First-principles data

Calculations on a substitutional Te impurity at the O site in β-gallium sesquioxide (C2/m) (O site, CN = 4 (Ga), d_avg = 2.01 Å, M = 0 μB (q = +6), 1 μB (q = +5), metastable at q = +5) with HISS (remark: it has rearranged away from the named sites; the same atoms are lower as another defect; one charge is never the lowest (negative U); an unsure charge correction; one vibration describes it poorly; the host also self-traps holes; such barriers missed their lab check, and real ones can be far lower) yield a height of the crossing point above the initial-state minimum in the configuration coordinate diagram, hole capture at q = +5 of 0.07 eV.
With r²SCAN+rVV10 on rescaled rev-vdW-DF2 geometries, we obtain for F out-diffusion at the Ru(0001) surface (1.7 F atoms/nm², from its most stable site 2.15 to 4.3 Å deep to that on the surface) (remark: not checked against measurements) an overall energy barrier without zero-point correction of 1.45 eV.
Calculations on the Σ17 (410)[001] symmetric tilt grain boundary in CsCl-type RuAl with RPBE (remark: not checked against measurements; a lower structure may exist) yield a work of separation into two free surfaces of 3.19 J m-2.
With HSE06, we obtain for a substitutional Ba impurity at the In site in zinc-blende indium monoarsenide a distance between Ba and its nearest neighbor As in the +1 charge state of 3.02 angstrom, a distance of the Ba atom from the lattice site, charge +1 of 1.35 angstrom, a distance between Ba and its nearest neighbor As in the 0 charge state of 2.97 angstrom and a distance of the Ba atom from the lattice site, charge 0 of 1.17 angstrom.
With PBE0-D3(BJ)/SMD//B3LYP-D4, we obtain for Si–N bond rupture upon H₃PO₄ attack on the silicon nitride model compound Si(NH₂)(OH)₂-N(SiH₃)₂ in aqueous media (3 extra explicit H2O, [etchant] = 1 M, associative pathway) (remark: this method missed its lab check) a Gibbs free energy of association of the separated reactants into the reactant complex at 25 °C of -17.6 kJ/mol, a free energy of the Si–O bond-forming transition state TS1 relative to the isolated reactants at 25 °C of -1.9 kJ/mol, a free-energy difference at 25 °C (first intermediate, an adduct, minus separated reactants) of -23.2 kJ/mol, a Gibbs free energy change from the isolated reactants to the second transition state (hydrogen transfer) at 25 °C of 16.2 kJ/mol, a Gibbs free energy of the second intermediate (adduct) relative to the separated reactants at 25 °C of -8.7 kJ/mol and a Gibbs free energy of TS3 (Si-N bond cleavage) relative to the separated reactants at 25 °C of 3.1 kJ/mol.
With r²SCAN, we obtain for molybdenum (Im-3m) (under [111] uniaxial tensile stress) an energy relative to the unstrained structure at 1% tensile strain of 1.3 meV/atom, an energy relative to the unstrained structure at 2.5% tensile strain of 7.7 meV/atom, an energy relative to the unstrained structure at 5% tensile strain of 29.2 meV/atom, an energy relative to the unstrained structure at 7.5% tensile strain of 61.8 meV/atom, an energy relative to the unstrained structure at 10% tensile strain of 103.2 meV/atom and an energy relative to the unstrained structure at 12.5% tensile strain of 150.6 meV/atom.
Calculations on the gas-phase dissociative electron attachment e⁻ + SbMe → Sb + CH3⁻ with ωB97M-V//ωB97X-D3(BJ) (remark: not checked against measurements) yield a 0 K thermochemical threshold energy of 2.07 eV.
With LAK on r²SCAN geometries, we obtain for an O atom (bonded to 2 In and 2 Zn at 1.85 to 2.25 Å) in amorphous In-Ga-Zn oxide (In:Ga:Zn = 1:3:6) (defect-free, quenched sample 2) (remark: such values missed their lab check; a learned potential made the glass) an electric quadrupole coupling constant C_Q of the O-17 nucleus of 1.64 MHz.
Calculations on Cl atom elimination from Y(SiH₃)Cl₂ upon gas-phase electron capture to leave the Y(SiH₃)Cl⁻ anion with PBE0-D3(BJ)//ωB97X-D3(BJ) (remark: not checked against measurements) yield a 0 K thermochemical threshold energy of 3.95 eV.
With transition-state theory on r²SCAN+rVV10, we obtain for the reaction O-H* + butanal → O-(butanal·H)* on a-WO₃ surface (4.1 OH nm⁻²) representing the native oxide of tungsten (in-plane cell area 1.46 nm², pressure of the gas 10 Pa) (remark: this method missed its lab check on sticking probabilities; one patch of a glass that a learned potential made) an Arrhenius activation energy for reaction from the adsorbed state (250 °C) of 0.50 eV, a log10 of the prefactor of the reaction from the adsorbed state in s⁻¹ at 250 °C of 11.7, a decadic logarithm of the rate coefficient in s⁻¹ for reaction out of the adsorbed state at 250 °C of 6.9, a log10(k_−1/s⁻¹) for the reverse step at 250 °C of 11.8 and a log10 of the site-normalized forward reaction rate in s⁻¹ at 250 °C, treating the reaction as irreversible of 3.2.
Calculations on Si₂H₆(ads) → SiH₃SiH₂(ads) + H(ads) on acetylacetonate-covered Rh(111) (1.9 ligands/nm²) (1.57 nm² cell, acac: acetylacetonate) with rev-vdW-DF2 (remark: this method missed its lab check on clean surfaces' barriers; a bond is so stretched that an adsorbate may be little more than its pieces; an adsorbed state may be short-lived; the saddle is mainly another motion than the bond's breaking) yield a reverse activation barrier from the separately adsorbed products of 4.54 eV.
Calculations on LiIrIn₂ (Fm-3m) (r2SCAN-optimized geometry) with HSE06 + Boltzmann transport with a constant relaxation time (remark: the same calculation in r2SCAN missed its lab check on Hall coefficients for a constant mean free path) yield an initial slope dρ_H/dB of the ordinary Hall resistivity at 295 K (negative if electron-like) of 1.29 ×10⁻¹⁰ m³/C.